When Br₄Cl₂Cs₂Po (I4/mmm) is calculated with HISS+SOC, the me* is 1.56 m₀.

We ran DFT (PBEsol) on O₆S₂Sr (R3) and found that its me* is 0.84 m₀.

When BeF₃Rb (P2₁2₁2₁) is calculated with r2SCAN+D3(BJ), the me* is 0.56 m₀.

We ran DFT (r2SCAN) on BeCd₂Te₃ (Cmc2₁) and found that its me* is 0.14 m₀.

We ran r2SCAN+rVV10 on AlMg₂NaS₄ (I4̄2m) and found that its me* is 0.29 m₀.

When Cd₂Cs₂OSe₂ (C2/m) is calculated with DFT-LDA, the me* is 0.20 m₀.

When Ca2Al3GaB4O14 (R3) is calculated with DFT (r2SCAN), the me* is 0.59 m₀.

When GaPtS (P2₁) is calculated with r2SCAN+SOC (remark: doubtful), the me* is 0.68 m₀.